Simulation summary

According to PET-OMat-S (machine-learned potential), Zn₃S₂Se (space group P3m1, trigonal) (33% unlike-species pairs, P3m1 ordering) has an atomic volume of 21.3 Å³/atom.